DFT results

formula & method & enthalpy of formation [eV per atom] \\
\hline
lorándite TlAsS2 & DFT-PBEsol & -0.25 \\